CaNiSb2 (P4/nmm)
functional: PBEsol+DMFT
maximum long-time d-shell magnetic moment in the paramagnetic phase: 0.069 Bohr magnetons
maximum equal-time d-shell moment: 0.950 Bohr magnetons
quasiparticle mass enhancement: 1.200